Computed values

[GGA-PBEsol] A-type Eu2O3 (P-3m1): energy to promote an f electron to empty band states (Hubbard-I limit) = 7.6 eV
[GGA-PBEsol] SmAsTe (Pnma): energy to promote an f electron to empty band states (Hubbard-I limit) = 6.3 eV
[GGA-PBEsol] Eu2PBr2 (P-3m1): energy to promote an f electron to empty band states (Hubbard-I limit) = 1.4 eV
[GGA-PBEsol] Ba3 Er2 O6 (R-3c): energy to promote an f electron to empty band states (Hubbard-I limit) = 5.3 eV
[GGA-PBEsol] Hg1 Mg3 Sm2 (R-3m): energy to promote an f electron to empty band states (Hubbard-I limit) = 5.4 eV
[GGA-PBEsol] YbNi4P2 (P42/mnm): energy to promote an f electron to empty band states (Hubbard-I limit) = 5.5 eV
[GGA-PBEsol] Eu2SiO4 (C2/m): energy to promote an f electron to empty band states (Hubbard-I limit) = 2.2 eV
[GGA-PBEsol] Ag4 In1 Sm1 (F-43m): energy to promote an f electron to empty band states (Hubbard-I limit) = 6.3 eV
[GGA-PBEsol] Eu1 Fe2 P2 (I4/mmm): energy to promote an f electron to empty band states (Hubbard-I limit) = 0.3 eV
[GGA-PBEsol] B12 Ce1 (Fm-3m): energy to promote an f electron to empty band states (Hubbard-I limit) = 0.8 eV
[GGA-PBEsol] U3P3S (C2): energy to promote an f electron to empty band states (Hubbard-I limit) = 3.6 eV
[GGA-PBEsol] As1 O4 Yb1 (I4_1/a): energy to promote an f electron to empty band states (Hubbard-I limit) = 7.8 eV
[GGA-PBEsol] Ge2 Ir2 Np1 (P4/nmm): energy to promote an f electron to empty band states (Hubbard-I limit) = 0.6 eV
[GGA-PBEsol] U2W2C3 (C2/m): energy to promote an f electron to empty band states (Hubbard-I limit) = 2.6 eV
[GGA-PBEsol] rock-salt NpSe: energy to promote an f electron to empty band states (Hubbard-I limit) = 1.7 eV
[GGA-PBEsol] TmN (Fm-3m): energy to promote an f electron to empty band states (Hubbard-I limit) = 4.7 eV
[GGA-PBEsol] Eu1 Se2 (I4/mcm): energy to promote an f electron to empty band states (Hubbard-I limit) = 1.1 eV
[GGA-PBEsol] Sb1 Se1 Sm1 (P4/nmm): energy to promote an f electron to empty band states (Hubbard-I limit) = 6.7 eV
[GGA-PBEsol] Eu3 Li1 N2 (R-3m): energy to promote an f electron to empty band states (Hubbard-I limit) = 6.5 eV
[GGA-PBEsol] Cl1 O1 Yb1 (Pmmn): energy to promote an f electron to empty band states (Hubbard-I limit) = 7.8 eV
[GGA-PBEsol] C3 Mo2 Sm2 (C2/m): energy to promote an f electron to empty band states (Hubbard-I limit) = 4.9 eV
[GGA-PBEsol] Au3 Ce3 Sb4 (I-43d): energy to promote an f electron to empty band states (Hubbard-I limit) = 2.8 eV
[GGA-PBEsol] Cs2KCeI6 (Fm-3m): energy to promote an f electron to empty band states (Hubbard-I limit) = 3.6 eV
[GGA-PBEsol] Eu1 Ga1 O4 Zn1 (R3m): energy to promote an f electron to empty band states (Hubbard-I limit) = 8.1 eV